| Formula | Space group | Method | Calculated energy band gap [eV] |
|---|---|---|---|
| BiSn4PTe4 | Pnma | HSE06 | 0.31 |
| Mg4HgCd3 intermetallic | #139 | r²SCAN | 0.00 |
| cubic CdO2 | - | r²SCAN | 1.91 |
| PbLi2SiTe4 | #121 | r2SCAN+rVV10 | 1.11 |
| KNaNbOF5 | Pna21 | an optimally tuned hybrid with spin-orbit coupling | 8.79 |
| lutetium bromide LuBr3 | #167 | G0W0 with spin-orbit coupling | 6.15 |
| magnesium scandium zirconium nitride MgScZr2N4 | #119 | r²SCAN | 0.00 |
| HgAsP | #160 | HSE06 | 0.87 |
| cesium aluminum oxide Cs3AlO3 | #12 | r²SCAN | 3.24 |
| ScAc4Y5La2O18 | #14 | HSE06 | 6.13 |
| cristobalite-type PON | #24 | r²SCAN | 5.79 |
| CdNaBSe3 | #9 | r2SCAN+rVV10 | 2.48 |